Calculated properties

Calculations on Cu₂Te (space group P3̄m1) with DFT-HSE06 yield a magnetic moment of 0.00 μB/atom.

With r2SCAN+U, we obtain for NiAg₂Cl₄ (space group Cmmm) a magnetic moment of 0.00 μB/atom.

Calculations on VFeCl₂F₄ (space group P4₂nm) with r2SCAN+U yield a magnetic moment of 0.38 μB/atom.

With r2SCAN+rVV10, we obtain for fergusonite LuNbO4 (space group C2/c) a magnetic moment of 0.00 μB/atom.

With r2SCAN+rVV10, we obtain for GaCaSiH (space group P3m1) a magnetic moment of 0.00 μB/atom.

Calculations on PtNiRb₂F₆ (space group P4/mmm) with r2SCAN+U yield a magnetic moment of 0.00 μB/atom.

Calculations on WMnPb₂O₆ (space group Pnma) with r2SCAN+U yield a magnetic moment of 0.00 μB/atom.

Calculations on Fe₂BaSe₄ (space group I422) with DFT-r2SCAN yield a magnetic moment of 0.00 μB/atom.

Calculations on AlIr₂Li (space group Fm3̄m) with DFT-r2SCAN yield a magnetic moment of 0.00 μB/atom.

Calculations on RuFeCsAs₂ (space group Pmma) with DFT-r2SCAN yield a magnetic moment of 0.00 μB/atom.

With DFT-r2SCAN, we obtain for YF₃ (space group I4̄) a magnetic moment of 0.00 μB/atom.

Calculations on Pt₂LaSi₂ (space group I4/mmm) with DFT-PBE yield a magnetic moment of 0.00 μB/atom.

Calculations on TlPr₂Sb₄ (space group P4̄m2) with r2SCAN+rVV10 (remark: 4f moments left out) yield a magnetic moment of 0.00 μB/atom.

With DFT-r2SCAN, we obtain for Pb₂Rb₂Ge₂O₉ (space group Cmcm) a magnetic moment of 0.00 μB/atom.

Calculations on PrSiB₃ (space group I4̄m2) with DFT-PBE (remark: 4f moments left out) yield a magnetic moment of 0.00 μB/atom.

Calculations on Au₄Mg₅Sc (space group P4/m) with DFT-r2SCAN yield a magnetic moment of 0.00 μB/atom.

With r2SCAN+U+rVV10, we obtain for MoRb₂I₂Cl₄ (space group I4/mmm) a magnetic moment of 0.00 μB/atom.

With r2SCAN+rVV10, we obtain for InLa₂S₄Cl (space group Pbam) a magnetic moment of 0.00 μB/atom.

With DFT-r2SCAN, we obtain for CaI₂O₈ (space group P1̄) a magnetic moment of 0.00 μB/atom.

Calculations on RbAg3Br4 (space group Pmn21) with DFT-r2SCAN yield a magnetic moment of 0.00 μB/atom.

Calculations on Y₈Si₃I₈ (space group R3̄m) with DFT-PBE yield a magnetic moment of 0.00 μB/atom.

With DFT-r2SCAN, we obtain for ScYO₃ (space group R3c) a magnetic moment of 0.00 μB/atom.

Calculations on ThTe₃ (space group P2₁/m) with r2SCAN+rVV10 yield a magnetic moment of 0.00 μB/atom.

Calculations on marcasite MnSb₂ with DFT-PBE yield a magnetic moment of 0.00 μB/atom.

Calculations on Cd₄IrCa₅ (space group P1̄) with DFT-r2SCAN yield a magnetic moment of 0.00 μB/atom.

Calculations on Cu₂YBS₄ (space group Ama2) with DFT-PBE yield a magnetic moment of 0.00 μB/atom.

Calculations on Th₂Te₂O₁₄S₂ (space group P2₁/c) with DFT-r2SCAN yield a magnetic moment of 0.00 μB/atom.

With r2SCAN+rVV10, we obtain for Tl4OBr2 (space group C2/m) a magnetic moment of 0.00 μB/atom.

Calculations on Hf3Ir5B2 (space group P4/mbm) with DFT-r2SCAN yield a magnetic moment of 0.00 μB/atom.

Calculations on TaNaSe₂ (space group P6₃/mmc) with r2SCAN+rVV10 yield a magnetic moment of 0.00 μB/atom.

Calculations on SnCu₂S₃ (space group Cc) with r2SCAN+rVV10 yield a magnetic moment of 0.00 μB/atom.

Calculations on VK₆AsTe₃ (space group P6₃mc) with r2SCANh yield a magnetic moment of 0.18 μB/atom.